Ag2CaGe (space group Fm-3m, No. 225) | GGA-PBEsol | lowest q = 0 optical phonon frequency ν_opt (minus sign if imaginary) 80.65 cm-1
HfAu2 (space group I4/mmm) | r²SCAN | lowest q = 0 optical phonon frequency ν_opt (minus sign if imaginary) 93.28 cm-1